Formula  System  Theory  Remark  Adsorption energy of the reactant before it reacts (negative values mean binding) [eV]  Reaction energy with both reactants and products at infinite separation [eV]
otherwise clean (10-10)-oriented GaN surface  reaction AlCl3(g) + NH2* → NH(AlCl2)* + HCl(g) (exchange with a surface group; the two bonds swap partners) at a surface Ga atom, a neighbouring N bears H, 1.32 nm² cell  r2SCAN+rVV10  not checked against measurements  -3.13  -1.35